Simulation summary

HSE06 hybrid DFT gives CsBi5S8 (C2/m) a formation energy of -0.5 eV per atom. r2SCAN meta-GGA gives trigonal Mn2Co3Si (P-3m1, #164) a formation energy of -0.4 eV per atom. HSE06 hybrid DFT gives monoclinic Sc31InO32(O2)16 (Cm, #8) a calculated band gap with spin-orbit coupling of 5.30 eV. r²SCAN+rVV10 predicts that monoclinic rubidium cadmium bromide (RbCdBr3) (C2/c, #15) has a net magnetic moment of 0.0 μB per atom. r²SCAN+rVV10 gives tetragonal NaSc3Te4 (I4/mmm, #139) a density of 5.33 g/cm³, an energy above competing phases of 64 meV/atom, a cohesive energy of 4.30 eV/atom and a states at Fermi level of 0.55 per eV per atom. r2SCAN meta-GGA predicts that BiO2 (C2/c) (no spin) has a formation energy of -1.1 eV per atom. r²SCAN+rVV10 gives Mg2RhZn3 (R-3m) a bulk modulus of 105 GPa. r²SCAN+rVV10 gives WMo7Se16 (Cm) a bulk modulus of 50 GPa. r2SCAN meta-GGA gives the (100) surface of epsilon-Ag3Sn (Pmmn) a work function of 4.5 eV. r2SCAN meta-GGA gives monoclinic Nd2Mo3O12 (C2/c, #15) a formation energy of -2.7 eV per atom. G0W0 with spin-orbit coupling predicts that ZrSi2O6 (C2/c) has a calculated band gap of 8.3 eV. r²SCAN+rVV10 gives tetragonal LiReO2F4 (P-42_1m, #113) a calculated band gap of 3.8 eV.